DFT results

At the DFT (PBEsol) level, V4ReMo3 [Fmmm] shows a volume of 14.0 Å³ per atom.